GGA-PBEsol run on orthorhombic Ca2SnTe3 (space group Immm) finished: effective mass of electrons = 0.12 m_0
r2SCAN+SOC run on trigonal Cd2HgSSe2 (space group P3m1) finished: effective mass of electrons = 0.05 m_0
HSE06+D3(BJ) run on trigonal IrTeCl (space group P3m1) finished: effective mass of electrons = 0.69 m_0
LDA run on tetragonal ordered Ge0.1Si0.9 (space group I-4) (remark: doubtful) finished: effective mass of electrons = 0.26 m_0
BLYP run on orthorhombic ordered BaSe0.25Te0.75 (space group Pmmm) (remark: doubtful) finished: effective mass of electrons = 0.41 m_0
GGA-PBEsol run on triclinic KCdSbBr5Cl (space group P1) (remark: doubtful) finished: effective mass of electrons = 0.96 m_0
OFR2 run on rhombohedral ordered In0.6Ga0.2Al0.2P (space group R3m) finished: effective mass of electrons = 0.11 m_0
PBEsol+D3(BJ)-ATM run on cubic Ca3PBr3 (space group Pm-3m) finished: effective mass of electrons = 0.36 m_0
GLLB-SC run on trigonal HfZrPtS6 (space group P3m1) finished: effective mass of electrons = 0.69 m_0
r²SCAN run on rhombohedral ordered Cd0.8Zn0.2S0.8Se0.2 (space group R3m) finished: effective mass of electrons = 0.15 m_0
LDA run on hexagonal ordered Al1.5Ga0.5YN3 (space group P-6m2) finished: effective mass of electrons = 0.21 m_0
vdW-DF3-opt2 run on CsNaZn2Sb2 (space group P-3m1) finished: effective mass of electrons = 0.05 m_0
r²SCAN run on monoclinic SbB3O6 (space group C2) finished: effective mass of electrons = 0.85 m_0
GGA-PBEsol run on rhombohedral ordered Mg0.4Hg0.4Zn0.2S (space group R3m) finished: effective mass of electrons = 0.10 m_0
WC run on monoclinic ordered Pb2MgS1.5Se1.5 (space group C2/m) (remark: doubtful) finished: effective mass of electrons = 0.21 m_0
WC run on monoclinic ordered Mg0.4Cd0.6Se0.6S0.4 (space group Cm) finished: effective mass of electrons = 0.14 m_0